First-principles data

With r2SCAN, we obtain for Fe2Ba3O5Br2 (space group I4/mmm, No. 139) a net spin moment of 0.00 Bohr magnetons per atom.
Calculations on Li2BaCl4 (space group I422) with r2SCAN yield a net spin moment of 0.00 Bohr magnetons per atom.
With r2SCAN, we obtain for Co2KSe2 (space group I4/mmm, No. 139) (remark: the magnetic order is undecided) a net spin moment of 0.00 Bohr magnetons per atom.
Calculations on Heusler AlTaCo2 with r2SCAN yield a net spin moment of 0.50 Bohr magnetons per atom. Measurements on AlTaCo2 (Fm-3m) find a saturation moment per atom of 0.375 μB (L2_1).
With r2SCAN, we obtain for CrLaTeO6 (space group P312, No. 149) a net spin moment of 0.00 Bohr magnetons per atom.
With r2SCAN+U, we obtain for MnLiO2 (space group I41/amd, No. 141) a net spin moment of 0.00 Bohr magnetons per atom.
With r2SCAN, we obtain for Fe2Co5Cs3Se10 (space group I-4m2, No. 119) a net spin moment of 0.00 Bohr magnetons per atom.
With r2SCAN, we obtain for corundum-type Cr2O3 a net spin moment of 0.00 Bohr magnetons per atom.